* cubic Cu (space group No. 225), indium impurity atom on the (111) facet, In adsorbed at a terrace fcc site, one atom every 7.6 Å along the step direction, unreconstructed stepped (332) surface with 11.7 Å wide terraces separated by close-packed, {111}-microfaceted B steps: GGA-PBEsol z − z(unrelaxed terrace) 2.15 Å, minimum In-Cu distance 2.65 Å
* hexagonal Ru (space group No. 194), O atom adsorption on the (0001) surface, close-packed A step (square-faceted riser), non-reconstructed (01-19) vicinal with terraces of mean width 10.5 Å bounded alternately by A and B steps, O midway between steps at an fcc hollow site with 3 terrace Ru neighbors, line density 1 O per 8.1 Å of step: GGA-PBEsol z − z(unrelaxed terrace) 1.34 Å, minimum O-Ru distance 2.01 Å